Calculated properties

## Ta₂Nb₂Mo₃Pt (Pmmm)
DFT-HSE06 results
formation energy per atom: -0.33 eV atom⁻¹

## LaIrCo2 (C2/m)
DFT-HSE06 results
formation energy per atom: -0.36 eV atom⁻¹

## ScNiSi (P6̄2m)
DFT (LDA) results
remark: doubtful: it includes the strain energy of another functional's geometry
formation energy per atom: -0.84 eV atom⁻¹

## YHfNO2 (I212121)
DFT-HSE06 results
formation energy per atom: -3.01 eV atom⁻¹

## CsBrF₂ (P6₃/mmc)
DFT-PBEsol results
formation energy per atom: -1.85 eV atom⁻¹

## VNb₅N₆ (R32)
DFT (LDA) results
remark: doubtful: it includes the strain energy of another functional's geometry
formation energy per atom: -1.54 eV atom⁻¹

## CaIrO3-type MgGeO₃
r2SCAN+D3(BJ) results
formation energy per atom: -2.27 eV atom⁻¹
experiment: MgGeO3 (phase not stated): formation enthalpy -1208.3 kJ/mol, or -2.5046 eV/atom (298 K)

## Na2InAsI6 (R3)
PET-OMAD-S (machine-learned potential) results
formation energy per atom: -0.77 eV atom⁻¹

## LaHTeS (Pm)
RPA@r2SCAN results
remark: doubtful: it includes the strain energy of another functional's geometry
formation energy per atom: -1.22 eV atom⁻¹

## Sc₂Se₃ (R3̄c)
SCAN+rVV10 results
remark: doubtful: it includes the strain energy of another functional's geometry
formation energy per atom: -1.90 eV atom⁻¹

## TaNbRh4Al6 (I4/mmm)
r2SCAN-L results
formation energy per atom: -0.81 eV atom⁻¹

## Sr₂SiN₂F₂ (P3̄m1)
DFT-PBEsol results
formation energy per atom: -1.97 eV atom⁻¹

## V₄C₃ (R3̄m)
RPA@r2SCAN results
formation energy per atom: -0.52 eV atom⁻¹

## RbInF₂Cl₂ (P4/mmm)
DFT-PBEsol results
formation energy per atom: -2.07 eV atom⁻¹

## NaBTiO4 (I-4)
DFT-r2SCAN results
formation energy per atom: -2.78 eV atom⁻¹

## SrCaN₁₂ (F222)
DFT (LDA) results
remark: doubtful: it includes the strain energy of another functional's geometry
formation energy per atom: -0.45 eV atom⁻¹